{"formula": "GaAsS4", "sg": "I-4, #82", "case": "under 3 GPa pressure", "xc": "GGA-PBEsol", "static dielectric constant": 11.9}
{"formula": "LuYTl2Te3S", "sg": "Pm, #6", "case": "in the LaYTl2Te3S lattice", "xc": "GGA-PBEsol", "remark": "doubtful", "static dielectric constant": 23.0}
{"formula": "VNO", "sg": "P21/c", "xc": "GGA-PBEsol", "remark": "doubtful", "static dielectric constant": 38.6}
{"formula": "BaB2SiS6", "sg": "P1, #1", "xc": "GGA-PBEsol", "static dielectric constant": 10.7}
{"formula": "Ba4N2HBr", "sg": "R-3m, #166", "case": "(0001) biaxial strain, ε = +0.75%", "xc": "r²SCAN", "static dielectric constant": 58.1}
{"formula": "TiSiN2O", "sg": "Cc, #9", "xc": "GGA-PBEsol", "static dielectric constant": 9.0}
{"formula": "CsKCa2As2", "sg": "P4mm, #99", "xc": "GGA-PBEsol", "static dielectric constant": 14.2}
{"formula": "Cu2MgSiO4", "sg": "C2/m", "xc": "r2SCAN+D3(BJ)", "static dielectric constant": 9.3}
{"formula": "Rb2AuCuSe2", "sg": "C2/m, #12", "xc": "r²SCAN", "static dielectric constant": 7.3}
{"formula": "YLuO3", "sg": "Pnma, #62", "case": "(001) biaxial strain, ε = +3%", "xc": "GGA-PBEsol", "static dielectric constant": 40.2}
{"formula": "SrCd3C4N8", "sg": "R-3m", "xc": "GGA-PBEsol", "static dielectric constant": 11.5}
{"formula": "discandium trisulfide (Sc2S3)", "sg": "Fddd, #70", "xc": "GGA-PBEsol", "remark": "doubtful", "static dielectric constant": 21.8}